DFT results

At the PBEsol on rescaled r2SCAN geometries level, cleavage through a sheet of interstitial H in the (01-12) plane of Al2O3 (space group R-3c) (corundum-type structure, 4.1 H per nm² or 1 per primitive cell of the plane, neutral cell, cut between atomic planes 1.35 Å apart, with O outermost on both sides) (remark: not checked against measurements; may depend on the slab's thickness) shows a change in the relaxed work of separation per H atom (its segregation energy from the crystal to the new surface, negative if it embrittles) of -1.96 eV, a relative change in the relaxed work of separation (from the pure crystal's) of -34.7 % and a relaxed work of separation (both faces together) of 2.40 J/m².
According to PBEsol on rescaled r2SCAN geometries, (10-10) cleavage through a layer of interstitial H in hexagonal GaN (space group P63mc) (wurtzite-type, 1 H per 2 planar primitive cells (3.02 at./nm²), electrically neutral cell, fracture through the 1.84 Å gap between atomic planes, Ga and N in the outermost layer of each face) (remark: not checked against measurements) has a change in the relaxed work of separation per H atom (its segregation energy from the crystal to the new surface, negative if it embrittles) of -3.20 eV, a relative change in the relaxed work of separation (from the pure crystal's) of -43.7 % and a relaxed work of separation (both faces together) of 1.997 J/m².